DFT results

MnFe$_{6}$Ge$_{6}$ (P6/mmm), gallium replacing germanium ($\mathrm{Ga_{Ge}}$) (site 1 of 3), 5.56% Ga by v2-sregTM → density of electronic states g(E) within roughly 0.4 eV on either side of the Fermi level 0.609 states/eV per atom, spin polarization P close to the Fermi level -30.80 %, net spin magnetisation per cell 44 μB, largest atomic spin magnetic moment 3.634 μB
MgSc$_{3}$Pt$_{2}$ (Pmc2$_{1}$) by HSE06 → density of electronic states g(E) within roughly 0.4 eV on either side of the Fermi level 0.650 states/eV per atom
ditantalum silicide (Ta$_{2}$Si) (I4/mcm), lead replacing silicon ($\mathrm{Pb_{Si}}$), 1 in 8 by PBEsol → density of electronic states g(E) within roughly 0.4 eV on either side of the Fermi level 0.609 states/eV per atom
ordered Ta$_{0.5}$Nb$_{2.5}$In (I4/mmm) by HSE06 → density of electronic states g(E) within roughly 0.4 eV on either side of the Fermi level 0.450 states/eV per atom, formation energy referenced to the P4/mmm phases of Ta$_{3}$In and Nb$_{3}$In -3.556 meV atom⁻¹
Ba$_{6}$GaSb$_{2}$ (P-62m) by MS-PBEl → density of electronic states g(E) within roughly 0.4 eV on either side of the Fermi level 0.934 states/eV per atom
A15 Nb$_{3}$Au, antimony replacing niobium ($\mathrm{Sb_{Nb}}$), 8.33% Sb by WC → density of electronic states g(E) within roughly 0.4 eV on either side of the Fermi level 0.965 states/eV per atom
ZrTiTe4 (P2/m), Sn substituting for Te (next to 1 Ti and 2 Zr), 1 in 16 by optPBE-vdW → density of electronic states g(E) within roughly 0.4 eV on either side of the Fermi level 0.571 states/eV per atom
BaRh$_{3}$Ge$_{2}$ (P6/mmm), lanthanum replacing barium ($\mathrm{La_{Ba}}$), 1 in 6 by HISS → density of electronic states g(E) within roughly 0.4 eV on either side of the Fermi level 0.239 states/eV per atom
Ca$_{6}$Ag$_{16}$N (Im-3m) by HSE06 → density of electronic states g(E) within roughly 0.4 eV on either side of the Fermi level 0.311 states/eV per atom
Sr$_{2}$PdGa$_{10}$ (I4/mmm), barium replacing strontium ($\mathrm{Ba_{Sr}}$), 1 in 4 by HSE06 → density of electronic states g(E) within roughly 0.4 eV on either side of the Fermi level 0.236 states/eV per atom
TaTi$_{5}$C$_{4}$Si$_{2}$ (P-3m1) by optB88-vdW → density of electronic states g(E) within roughly 0.4 eV on either side of the Fermi level 0.329 states/eV per atom
ZrPt$_{6}$Ag (P4/mmm), zinc replacing platinum ($\mathrm{Zn_{Pt}}$) (next to 4 Ag and 8 Pt), 16.7% Zn by WC → density of electronic states g(E) within roughly 0.4 eV on either side of the Fermi level 0.419 states/eV per atom
LaAgGa$_{2}$Al (I-4m2) by PBEsol → density of electronic states g(E) within roughly 0.4 eV on either side of the Fermi level 0.293 states/eV per atom
SnSeTe (P2$_{1}$/m) by LDA → density of electronic states g(E) within roughly 0.4 eV on either side of the Fermi level 0.310 states/eV per atom
Sc$_{3}$Zn$_{2}$In (P4/mmm), titanium replacing scandium ($\mathrm{Ti_{Sc}}$) (8-fold site), 1 in 12 by HSE06 → density of electronic states g(E) within roughly 0.4 eV on either side of the Fermi level 0.405 states/eV per atom, spin polarization P close to the Fermi level 8.11 %, largest atomic spin magnetic moment 1.331 μB
K$_{4}$W$_{2}$OCl$_{10}$ (I4/mmm), neutral chlorine vacancy ($\mathrm{V_{Cl}}$) (3-fold site), 34-atom cell by PBEsol → density of electronic states g(E) within roughly 0.4 eV on either side of the Fermi level 0.626 states/eV per atom